Q: What does DFT (r2SCAN) give for a sheet of NbSeSI2?
A: The ionization energy is 5.4 eV.

Q: What does DFT (LDA) give for a sheet of monoclinic BaPbSn2F8 (barium lead tin fluoride) [C2/m] (thickness of 2 layers)?
A: The ionization energy is 6.2 eV.

Task: estimate the DFT (PBEsol) result for the TiAl3-type VPt3 (100) surface (t_film = 3.8 Å).
Answer: mean distance to the nearest neighbour 2.527 Å, distance between the film's outermost nuclei 2.271 Å and shortest distance between two atoms 2.491 Å

Task: estimate the DFT (PBE) result for the monoclinic W-Mo compound W2Mo3 (100) surface [C2/m] (t_film = 7.0 Å).
Answer: density of states within about 0.2 eV of the Fermi level 0.860 states/eV per atom

Q: What does DFT (r2SCAN) give for Cr substituting for V in KVH3 [Pm-3m] (1 in 8)?
A: The lattice constant a is 3.886 Å, the mean distance from the doped site to its 6 nearest neighbours is 1.938 Å and the change in volume per atom is 0.052 %.

Task: estimate the PET-OMat-S (machine-learned potential) result for neutral antisite Co on the S sublattice (Co_S) (4-fold site) in tetragonal Co9S8 (cobalt sulfide) [I4/mmm] (34-atom host supercell, Co-rich regime).
Answer: formation energy 2.9 eV

Task: estimate the DFT (PBEsol) result for the rhombohedral Pt-Ir compound PtIr (11-20) surface [R-3m] (t_film = 9.6 Å).
Answer: calculated band gap 0.0 eV

Task: estimate the DFT (PBEsol) result for monoclinic Al4SnO8 (aluminum tin oxide) [C2/m].
Answer: calculated widest gap near the Fermi level 3.518 eV and calculated gap between filled and empty levels 3.518 eV

Task: estimate the PBEsol+SOC result for AlSb (aluminum antimonide).
Answer: calculated band gap 0.9 eV
When AlSb (F-43m) is measured, the band gap is 1.6 eV (sphalerite, 298 K).

Q: What does MACE-MPA-0 (machine-learned potential) give for the (010) surface of Al5P3As2 [Imm2] (9.8 Å film)?
A: The surface energy is 0.7 J/m².

Q: What does DFT (r2SCAN) give for a neutral missing Ag atom (v_Ag) in chalcopyrite AgGaS2 [I-42d] (simulation box of 32 atoms)?
A: The largest spin moment on one atom is 0.049 μB.

Task: estimate the DFT (r2SCAN) result for a neutral native P interstitial (P_i) in trigonal GaAl5P3As3 [P3m1] (simulation box of 48 atoms) (remark: doubtful: two programs disagree under PBEsol).
Answer: net spin moment of the cell 1 μB